crystal	symmetry	system	functional	remark	result	measured
Ra5Sc4O11	Cc	compare: mixture	RPBE against the same mixture	-	energy in RPBE above the mixture of its competing phases 12 meV per atom	-
ErZrRu₂	Fm-3m, No. 225	-	r²SCAN	4f moments left out	net moment 0.0 μB per atom	-
CsBaInTe₃	P2₁/m, No. 11	-	DFT-LDA	-	theoretical band gap 0.7 eV	-
KSn2H	P3m1	-	r2SCAN+rVV10	-	volume 28 Å³ per atom	-
ZrAsS	P4/nmm	(001) surface	r2SCAN+rVV10	-	work function 4.5 eV	-
Cs2Ag2SnS4	P2/c	-	r²SCAN	-	volume 31 Å³ per atom	-
SrSn₃S₄	P2₁, No. 4	-	r2SCAN+rVV10	-	energy of formation -1.0 eV per atom	-
thenardite-type disilver sulfate	-	-	r2SCAN+D4	-	density 5.49 g/cm³; energy above competing phases -104 meV/atom	density = 5.45 g/cm³ (orthorhombic, 302.4 K)
Cu₂MgO₄	P-1, No. 2	-	r2SCAN+rVV10	-	density 4.75 g/cm³; cohesive energy 4.34 eV/atom	-
{Lu9Y3}[Sc8](Al12)O48:Ce	-	-	ΔSCF with PBEsol	-	emission energy 2.562 eV	-
HF in the presence of trifluoroacetic acid (TFA) at 120 °C and 20000 Pa	-	-	B3LYP-D3(BJ)	the pressure is the additive's, beside 1,000 Pa of HF	helper's saddle energy on nitride -0.46 eV	-
Lu₃Y₂Pt₂In	I4cm, No. 108	-	r²SCAN	-	energy of formation -0.9 eV per atom	-
(10-14)-oriented calcite-type scandium orthoborate surface	-	-	r²SCAN	-	ionisation energy by the slab's functional 7.57 eV; electron affinity by the slab's functional 2.77 eV	-
(100)-oriented Cs₂CuHSe₂ surface	C2/m, No. 12	-	r2SCAN+rVV10	-	ionization potential 3.5 eV	-
(010)-oriented BaOsO₅ surface	Cm, No. 8	-	r2SCAN+rVV10	-	ionization potential 7.0 eV	-
ScTiCu4	P4/nmm	-	GGA-PBE	-	net moment 0.0 μB per atom	-